Simulation summary

Compound	System	Theory	Remark	Result
elementary step HCl(ads) + O(ads) → OH(ads) + Cl(ads) on Mo(321)	-	harmonic transition-state theory on r2SCAN+rVV10//rev-vdW-DF2	the same calculation in rev-vdW-DF2 missed its lab check on barriers; no saddle was found on the path	log10 of the backward rate constant in s⁻¹ (300 °C, per site at unit coverages) -4.4
reaction TiF4* + SiI3* → TiF3* + SiFI3* on Si-terminated C49-TiSi2(021) (axes a < c < b)	-	harmonic transition-state theory on r2SCAN+rVV10//rev-vdW-DF2	the same calculation in rev-vdW-DF2 missed its lab check on barriers; the surface itself rearranges; further bonds break past the saddle	log10 of the backward rate constant in s⁻¹ (300 °C, per site at unit coverages) 9.4
reaction CH2C* → CH2* + C* on Si-terminated TiSi(210) (axes b < c < a)	-	harmonic transition-state theory on RPBE//rev-vdW-DF2	the surface itself rearranges	log10 of the backward rate constant in s⁻¹ (300 °C, per site at unit coverages) 3.2
Si2Cl6(ads) → SiCl2SiCl3(ads) + Cl(ads) on Si-terminated Mo3Si(110)	-	harmonic transition-state theory on RPBE//rev-vdW-DF2	DFT didn't follow the whole path	log10 of the backward rate constant in s⁻¹ (300 °C, per site at unit coverages) 0.1; log10 of the reaction probability per collision from the gas (300 °C) -14.8
H-H bond scission in adsorbed H2 to give 2 H* on Rh(111) precovered by 4.0 Cl nm⁻²	1.01 nm² cell	harmonic transition-state theory on r2SCAN+rVV10//rev-vdW-DF2	the same calculation in rev-vdW-DF2 missed its lab check on clean surfaces' barriers; the slab's lower magnetic state isn't used	log10 of the backward rate constant in s⁻¹ (300 °C, per site at unit coverages) 10.4; log10 of the reaction probability per collision from the gas (300 °C, if the layer doesn't block it) 0.0
bond scission in HN(CH3)2* giving N(CH3)2* + H* on Si-terminated tetragonal MoSi2(112) after adsorption of an additional 14.5 Si atoms nm⁻²	1.24 nm² cell	harmonic transition-state theory on RPBE//rev-vdW-DF2	the layer is metastable	log10 of the backward rate constant in s⁻¹ (300 °C, per site at unit coverages) -1.7; log10 of the reaction probability per collision from the gas (300 °C) -5.1
MoO(HCl)(NH2)* → MoO(NH2)* + HCl* on the Mo/N-terminated β-Mo2N(001) surface	-	harmonic transition-state theory on RPBE//rev-vdW-DF2	only an estimate, as no saddle converged	log10 of the backward rate constant in s⁻¹ (300 °C, per site at unit coverages) 5.7
CHC(a) → CH(a) + C(a), TaSi2(10-12), Si termination	-	harmonic transition-state theory on r2SCAN+rVV10//rev-vdW-DF2	the same calculation in rev-vdW-DF2 missed its lab check on barriers; the surface itself rearranges	log10 of the backward rate constant in s⁻¹ (300 °C, per site at unit coverages) 6.6
decomposition of surface-bound Ir(CH2CHCH2)(CO)3 to surface-bound Ir(CH2CCH2)(CO)3 and hydrogen adatom on Ir(111)	-	harmonic transition-state theory on RPBE//rev-vdW-DF2	the barrier may be far too high, as the path may not begin at the reactant's lowest pose; it probably has a faster way to split	log10 of the backward rate constant in s⁻¹ (300 °C, per site at unit coverages) 6.1; log10 of the reaction probability per collision from the gas (300 °C) 0.0
O2* -> 2 O* on Si-terminated CoSi2(111)	-	harmonic transition-state theory on r2SCAN+rVV10//rev-vdW-DF2	the same calculation in rev-vdW-DF2 missed its lab check on barriers; it probably has a faster way to split; no saddle, as the path falls straight to the products; a reactant or product has no intact minimum	log10 of the backward rate constant in s⁻¹ (300 °C, per site at unit coverages) -15.0
reaction Ni(CH2CHCH2)(Cp)* → Ni(CH2CHCH)(Cp)* + H* on Al/Ni-terminated NiAl(110)	-	harmonic transition-state theory on RPBE//rev-vdW-DF2	-	log10 of the backward rate constant in s⁻¹ (300 °C, per site at unit coverages) 1.3; log10 of the reaction probability per collision from the gas (300 °C) -17.3
the reaction CH3N(C)CHC* → CH3NC* + CHC* on Al/Co-terminated CoAl(110)	-	harmonic transition-state theory on r2SCAN+rVV10//rev-vdW-DF2	the same calculation in rev-vdW-DF2 missed its lab check on barriers; a much lower path may exist; the slab's lower magnetic state isn't used	log10 of the backward rate constant in s⁻¹ (300 °C, per site at unit coverages) 1.3